Calculated properties

[the Bethe-Salpeter equation (on r²SCAN's bands)] PtBaP2O7 [C2/c]: BSE-calculated electron–hole binding energy of the lowest-lying spin-singlet exciton = 2.470 eV, energy of the first bright exciton relative to the lowest singlet exciton = 1905 meV, energy of the first non-dark singlet exciton relative to the lowest singlet = 1905 meV, first bright exciton's total oscillator strength = 0.38 per nm³, oscillator strength f of the lowest-energy bright exciton, maximized over light polarization = 1.1 per nm³, exciton singlet–triplet splitting = 803.1 meV
[r²SCAN+rVV10] ScZr7N8 [P-6m2]: hyperbolic window width ΔE = 0.20 eV, chroma √(a*² + b*²) = 6, color coordinate L* = 63, CIELAB a* = 4, CIELAB yellow-blue coordinate b* = 5, plasma energy (minimum over polarisation directions) = 3.20 eV